{"compound": "CsCuZrSe3", "space_group": "Cmcm", "method": "r2SCAN", "formation energy [eV/atom]": -1.34}
{"compound": "orthorhombic AlHoO3", "space_group": "Pnma", "method": "HSE06", "remark": "4f levels left out", "calculated minimum direct energy gap [eV]": 7.69}
{"compound": "tetragonal Al2V", "space_group": "I41/amd", "method": "r2SCAN, with independent particles", "k (film, λ = 248 nm)": 2.48, "film n at 248 nm": 2.89}
{"compound": "Ba2LuTaO6", "space_group": "Fm-3m", "method": "HSE06", "net magnetization [Bohr magnetons per atom]": 0.00}
{"compound": "orthorhombic Nd3B2N3", "space_group": "Cmmm", "method": "r2SCAN", "r2SCAN superconducting gap anisotropy on the Fermi surface [%]": 77, "coherence length ξ of the defect-free superconductor calculated with the r2SCAN functional [nm]": 47, "defect-free London length λ_L with the r2SCAN functional [nm]": 70, "λ_ep⟨(ħω)²⟩ with the r²SCAN functional [meV²]": 1416, "logarithmic average phonon frequency ω_log in r2SCAN [meV]": 27.4, "depairing critical current density in the clean limit [MA/cm²]": 44}
{"compound": "CsAlO2", "space_group": "Fd-3m", "system": "(110) surface", "method": "r2SCAN", "surface energy per unit area [J/m^2]": 1.05}
{"compound": "orthorhombic Ga2RuY", "space_group": "Pnma", "method": "PBEsol", "formation energy [eV/atom]": -0.59}
{"compound": "orthorhombic SnGaZnSb3", "space_group": "Imm2", "method": "r2SCAN+rVV10", "ρ_calc [g cm⁻³]": 5.66, "energy above the lowest-energy combination of other phases [meV per atom]": 32, "energy of cohesion [eV/atom]": 2.85, "DOS(E_F) [per eV per atom]": 0.00}
{"compound": "orthorhombic GaNiY2Ge5", "space_group": "Amm2", "method": "r2SCAN", "resistivity ρ at 300 K [μΩ-cm]": 45.4}
{"compound": "orthorhombic Au3AsSe4", "space_group": "Pmn21", "method": "HSE06", "calculated minimum direct energy gap [eV]": 0.37}
{"compound": "orthorhombic CoTa4C2 (131) surface", "space_group": "Cmcm", "system": "NM calculation", "method": "r2SCAN", "surface energy per unit area [J/m^2]": 2.77}
{"compound": "orthorhombic Cu8GeS6", "space_group": "Pmn21", "method": "r2SCAN", "incompressibility [GPa]": 70}
{"compound": "Nd5Bi4Te", "space_group": "I4/m", "method": "r2SCAN", "r2SCAN plasma frequency [eV]": 3.03, "r2SCAN resistivity of a square wire of width 8 nm at room temperature [μΩ-cm]": 52.3, "phonon-limited resistivity at 77 K from the Ziman formula (r2SCAN) [μΩ-cm]": 5.72, "r2SCAN Drude scattering time τ at room temperature [fs]": 18.5, "phonon-limited (1/ρ)(dρ/dT) at room temperature from r2SCAN [% per K]": 0.346, "ρ_max/ρ_min over crystal directions in r2SCAN": 1.01}
{"compound": "tetragonal Al2ZnGeN4", "space_group": "I-42m", "method": "r2SCANh, of the electrons alone, at long wavelengths", "birefringence Δn": 0.001, "optical refractive index": 2.158}
{"compound": "hexagonal YRbTe2", "space_group": "P63/mmc", "method": "AMSET without the carriers' screening of phonons (r2SCAN's bands fitted to HSE06's, with spin-orbit coupling)", "polar optical phonon (POP) fraction of intrinsic electron scattering at 900 K [%]": 96, "AMSET n-type PF_best/PF_worst at 900 K and the optimal doping for the best axis": 9.0, "AMSET power factor at 900 K and optimal electron doping along the most favourable axis [μW/(cm K²)]": 18.2, "σ (AMSET, n_e = 10¹⁹ cm⁻³, T = 900 K) [S/cm]": 12, "electron drift mobility μ computed using AMSET at a carrier density of 10¹⁹ cm⁻³ and 900 K [cm²/(V s)]": 7}
{"compound": "tetragonal Al3FeMn2 (110) surface", "space_group": "P4/mmm", "method": "r2SCAN", "electron work function [eV]": 4.53}